Calculated properties

PBEsol gives the (001) surface of MoGe in P213 (4.9 Å film) an average distance from each atom to its closest neighbor of 2.477 Å, a vertical distance between the film's topmost and bottommost nuclei of 3.124 Å and a shortest interatomic distance d_min of 2.410 Å.
PBEsol gives a (110)-oriented ScZrGa₂ surface in Pmmm (4.8 Å thin film) an average distance from each atom to its closest neighbor of 2.863 Å, a vertical distance between the film's topmost and bottommost nuclei of 2.526 Å and a shortest interatomic distance d_min of 2.839 Å.
PBE gives the (001) surface of Y2HfO5 in Cmcm (10.9 Å film) an average distance from each atom to its closest neighbor of 2.097 Å, a vertical distance between the film's topmost and bottommost nuclei of 8.945 Å and a shortest interatomic distance d_min of 1.964 Å.
PBEsol predicts that a (112̄0) surface slab of bismuth (t ≈ 9 Å, outermost Bi atoms replaced with In) has an average distance from each atom to its closest neighbor of 3.080 Å, a distance between the outermost atomic planes of 6.446 Å and a substituent–host nearest-neighbor distance in the film of 3.127 Å.
PBEsol predicts that a (0001)-oriented corundum-type titanium(III) oxide surface (7.0 Å thin film) has an average distance from each atom to its closest neighbor of 1.914 Å, a vertical distance between the film's topmost and bottommost nuclei of 5.539 Å and a shortest interatomic distance d_min of 1.822 Å.
PBEsol predicts that a (112̄0)-oriented FeCoNi surface in P3m1 (3.7 Å thin film) has an average distance from each atom to its closest neighbor of 2.328 Å, a vertical distance between the film's topmost and bottommost nuclei of 2.370 Å and a shortest interatomic distance d_min of 2.205 Å.
PBEsol gives a (112̄0)-oriented ordered Mg₀.₅Zn₀.₅O surface in P3m1 (6.5 Å thin film) an average distance from each atom to its closest neighbor of 1.908 Å, a vertical distance between the film's topmost and bottommost nuclei of 4.999 Å and a shortest interatomic distance d_min of 1.868 Å.
PBE predicts that a (110)-oriented cubic indium nitride surface (7.1 Å thin film) has an average distance from each atom to its closest neighbor of 2.124 Å, a vertical distance between the film's topmost and bottommost nuclei of 5.448 Å and a shortest interatomic distance d_min of 2.081 Å.
PBE+D3(BJ) gives a 2D sheet of 4H-tin disulfide (2-layer slab) an average distance from each atom to its closest neighbor of 2.583 Å, a distance between the outermost atomic planes of 8.827 Å and a mean spacing of neighbouring layers of 5.862 Å.
r2SCAN gives a (112̄0)-oriented NaSnP surface in P6₃mc (9.8 Å thin film) an average distance from each atom to its closest neighbor of 2.664 Å, a vertical distance between the film's topmost and bottommost nuclei of 8.007 Å and a shortest interatomic distance d_min of 2.465 Å.
PBE gives the (11-20) surface of HfTiVN3 in P3m1 (4.6 Å film) (remark: doubtful) an average distance from each atom to its closest neighbor of 2.025 Å, a vertical distance between the film's topmost and bottommost nuclei of 3.142 Å and a shortest interatomic distance d_min of 1.924 Å.
PBEsol predicts that the (10-10) surface of PtVSi in P63/mmc (14.6 Å film) has an average distance from each atom to its closest neighbor of 2.399 Å, a vertical distance between the film's topmost and bottommost nuclei of 13.33 Å and a shortest interatomic distance d_min of 2.323 Å.